Calculated properties

[DFT-r2SCAN] In4SiGe3O14 in R-3m (remark: doubtful: the cell and its end members may not have kept one structure): energy of mixing from In2Si2O7 and In2Ge2O7 in the Fd-3m structure = -0.790 meV/atom